Computed values

r2SCAN run on Zr4Zn2O [C2/m] finished: highest vibration at Γ, without the longitudinal shift = 440 cm⁻¹
r2SCAN run on NiHf2N2 [I4/mmm] finished: highest vibration at Γ, without the longitudinal shift = 623 cm⁻¹